Computed values

We ran PBE on EuRu2Si2 (I4/mmm) and found that its crystallographic density D_x is 7.78 g/cm^3, its formation energy ΔE_cp relative to the most competing phases is -101 meV/atom, its cohesive energy is 5.68 eV per atom and its density of states at the Fermi level is 0.89 per eV per atom.
When osmium oxide pentafluoride (Pnma, orthorhombic) is calculated with r2SCAN+rVV10, the crystallographic density D_x is 5.47 g/cm^3, the formation energy ΔE_cp relative to the most competing phases is -44 meV/atom and the cohesive energy is 4.05 eV per atom.
When NbBe₂H₉ (P6̄, hexagonal) is calculated with r²SCAN, the crystallographic density D_x is 1.93 g/cm^3, the formation energy ΔE_cp relative to the most competing phases is 101 meV/atom and the cohesive energy is 2.93 eV per atom.
When Li₃ReO₅ (P1̄, triclinic) is calculated with PBE, the crystallographic density D_x is 5.13 g/cm^3, the formation energy ΔE_cp relative to the most competing phases is 61 meV/atom and the cohesive energy is 5.04 eV per atom.
When BiSF (P63/mmc) is calculated with r²SCAN, the crystallographic density D_x is 6.63 g/cm^3, the formation energy ΔE_cp relative to the most competing phases is 37 meV/atom and the cohesive energy is 3.40 eV per atom.
When Bi₂RhS₄Br (C2/m, monoclinic) is calculated with r2SCAN+D3, the crystallographic density D_x is 6.35 g/cm^3 and the formation energy ΔE_cp relative to the most competing phases is 48 meV/atom.
When Tl₂PoSe₄ (I4̄2d, tetragonal) is calculated with r2SCAN+rVV10, the crystallographic density D_x is 7.32 g/cm^3 and the cohesive energy is 2.79 eV per atom.
When Li2VO3 (C2/m) is calculated with r2SCAN+U, the crystallographic density D_x is 3.66 g/cm^3.
When Ba₃Pd₂Ag₄Ge₆ (I4/mmm, tetragonal) is calculated with r²SCAN, the crystallographic density D_x is 7.37 g/cm^3, the formation energy ΔE_cp relative to the most competing phases is 32 meV/atom, the cohesive energy is 3.74 eV per atom and the density of states at the Fermi level is 0.35 per eV per atom.
When ZrHgZn (P63/mmc) is calculated with PBEsol, the crystallographic density D_x is 10.74 g/cm^3 and the density of states at the Fermi level is 0.75 per eV per atom.
We ran PBE on Ag₂BaGeSe₄ (I222, orthorhombic) and found that its crystallographic density D_x is 5.51 g/cm^3, its formation energy ΔE_cp relative to the most competing phases is -30 meV/atom and its cohesive energy is 3.37 eV per atom. In the lab, it shows a density of 5.687 g/cm³ (orthorhombic, X-ray density).
We ran r2SCAN+rVV10 on Y₂TeSeS (R3m, rhombohedral) and found that its crystallographic density D_x is 4.81 g/cm^3, its formation energy ΔE_cp relative to the most competing phases is 133 meV/atom and its cohesive energy is 5.36 eV per atom.
When CsCl-type RbBr (Pm-3m) is calculated with r2SCAN+rVV10, the crystallographic density D_x is 4.06 g/cm^3, the formation energy ΔE_cp relative to the most competing phases is -315 meV/atom and the cohesive energy is 3.14 eV per atom. Measurements on RbBr (Fm-3m) find a density of 3.36 g/cm³ and a cohesive energy of 3.05 eV per atom.
When KAlF4 (P4/mbm) is calculated with r2SCAN+rVV10, the crystallographic density D_x is 3.09 g/cm^3, the formation energy ΔE_cp relative to the most competing phases is -17 meV/atom and the cohesive energy is 5.06 eV per atom.
We ran r²SCAN on KMnNi₂P₂ (P3̄m1, trigonal) and found that its crystallographic density D_x is 4.52 g/cm^3, its formation energy ΔE_cp relative to the most competing phases is 47 meV/atom, its cohesive energy is 3.93 eV per atom and its density of states at the Fermi level is 0.34 per eV per atom.
We ran r2SCAN+U on RbKFe₄O₈ (P312, trigonal) and found that its crystallographic density D_x is 3.34 g/cm^3 and its formation energy ΔE_cp relative to the most competing phases is 128 meV/atom.